DFT results

BaMn2P2 (I4/mmm), (101)-oriented surface, outermost layer P, subsurface Mn by r2SCAN => surface formation energy 1.00 J m⁻²
Cu2ZnSnSe3S (P1), (1-10) surface, ending in CuSnSeS over CuSe, from the bulk band edges by r2SCAN => valence band maximum below the vacuum level 5.27 eV
carbon (Fd-3m), W(i) migration, diamond-cubic, neutral by r2SCAN => barrier to long-range migration in three dimensions 4.09 eV
PdPtAgZn (P4mm), (001)-oriented surface, outermost layer Pd, subsurface Zn by r2SCAN => vacuum work function 4.80 eV